Computed values

## Co2RhFe3 (P4/mmm)
PBEsol+DMFT results
maximum long-time d-shell magnetic moment in the paramagnetic phase: 2.475 μB
largest instantaneous d-shell moment m_inst: 2.731 μB

## La5Rh2Ge (Fmmm), As substituting for Ge, 1 in 4
HSE06 results
remark: doubtful: it includes the strain energy of another functional's geometry
substitution energy E_sub: -1.12 eV

## Co5V4 (110) (I4/mmm), 10.7 Å film
r2SCAN results
mean nearest-neighbor separation: 2.391 angstrom
separation of the film's two opposite outermost atomic planes: 8.844 angstrom
minimum interatomic distance: 2.357 angstrom

## Zn2AgPd8 (100) (C2/m), 6.5 Å film
optPBE-vdW results
remark: doubtful: the average over energy may be far from the value at the Fermi level itself, and can even change the other way
density of states N(E) averaged over approximately E_F ± 0.2 eV: 0.944 states/eV per atom

## Pt3Zn2Si (R-3m)
PET-OMAD-S (machine-learned potential) results
bulk modulus: 182 GPa

## ordered Ge0.75Si0.25C (010) (Cm), 13.0 Å film
r2SCAN results
electron affinity χ: 4.92 eV

## RbHS (R3m)
r2SCAN results
lattice parameter a: 5.213 angstrom
c: 10.15 angstrom

## TaAu, (101) film, about 8 Å thick ({221} on the underlying cubic axes)
r2SCAN results
electron work function: 4.29 eV

## GaIn5Se3S3 (Cm)
MACE-MPA-0+D3(BJ) (machine-learned potential) results
bulk modulus: 29 GPa

## FeSeS (001) (P213), 11.0 Å film
HSE06 results
computed energy band gap: 2.52 eV

## In2Ti3 (0001) (R-3m), 4.9 Å film
PBEsol+DMFT results
maximum long-time d-shell magnetic moment in the paramagnetic phase: 1.162 μB
largest instantaneous d-shell moment m_inst: 1.899 μB

## ordered Ir3In0.5Al0.5 (P4/mmm), Au_Ir defect (next to 4 In and 8 Ir), 1 in 24
MACE-MPA-0 (machine-learned potential) results
substitution energy E_sub: -0.05 eV

## Mn4Co3Ni (I4/mmm)
PBEsol results
remark: without LO-TO splitting
highest Γ-point phonon frequency: 310 cm⁻¹

## TaZr3Ca4N8 (R-3m), W_Zr defect, 1 in 6
r²SCAN+D3(BJ) results
substitution energy E_sub: 3.94 eV

## AuMgP (11-20) (P3m1), 10.3 Å film
PBEsol results
electron affinity χ: 4.63 eV

## Ga2NiCa (Cmcm)
SG4 results
computed energy band gap: 0.00 eV

## HgCd2SSe2 (11-20) (P3m1), 10.6 Å film
HISS results
computed E_g^dir: 2.084 eV

## ZrMn6AlInSn4 (P-6m2)
BEEF-vdW results
remark: doubtful: it includes the strain energy of another functional's geometry
formation energy: -0.07 eV/atom

## TiCsTe2 (001) (C2/c), 11.8 Å film
PBEsol results
surface energy γ: 0.53 J m-2

## Ca2Cu4GaSi3 (P-4m2), neutral Ca-on-Cu antisite (site 1 of 3), 30-atom cell, from the pure elements
HSE06 results
remark: doubtful: it includes the strain energy of another functional's geometry
ΔE_f: 2.30 eV

## MgCaSr14 (P4/mmm), neutral V_Sr defect (site 4 of 5), 32-atom cell, from the pure elements
r²SCAN+SOC results
remark: doubtful: it includes the strain energy of another functional's geometry
ΔE_f: 1.21 eV

## RuCoCu2Al6 (P3m1), neutral H interstitial, 30-atom cell
optB88-vdW results
density of states N(E) averaged over approximately E_F ± 0.4 eV: 0.329 states/eV per atom

## MnInScSe3 (110) (Cmcm), 3.7 Å film
r2SCAN results
remark: not the ground state
largest single-site spin moment (m_max): 4.170 μB

## MgSiO3 post-perovskite (Cmcm), Cr substituting for Si, 8.33% Cr
r²SCAN+rVV10 results
net spin magnetisation per cell: 2 μB
largest single-site spin moment (m_max): 1.818 μB

## PbO (P63mc), sheet, 2 layers
TASK results
remark: doubtful
ionization energy: 4.33 eV

## Hf4O2N3 (Cm)
MACE-MPA-0 (machine-learned potential) results
polycrystalline transverse sound velocity: 2.783 km s⁻¹
θ_D^el: 396.3 K

## Lu4Zr3O12 (P1)
HSE06 results
lattice parameter a: 6.297 angstrom
unit-cell edge length b: 6.318 angstrom
c: 6.326 angstrom

## Al4AgCo2 (R3m), Mn_Co defect (3-fold site), 1 in 8
PBEsol results
density of states N(E) averaged over approximately E_F ± 0.4 eV: 0.632 states/eV per atom
spin polarization near E_F: -7.83 %
largest single-site spin moment (m_max): 3.134 μB

## CdMgSSe (010) (Pmc21), 21.5 Å film
HSE06 results
surface energy γ: 0.35 J m-2

## GeI2 (P-3m1), sheet, 2 layers
LDA results
electron affinity χ: 3.88 eV

## In6TeS3Se2 (Cm), sheet, 1 layer
PBE0@PBE results
computed E_g^dir: 2.846 eV

## AuAgSrSiTe3Se (P1)
SG4 results
formation energy: -0.48 eV/atom